Na2GeSe3 in P2_1/c, point defect P_{Se} (site 2 of 3), 1 in every 12 substituted
functional: DFT-PBEsol
substitution energy: 2.28 eV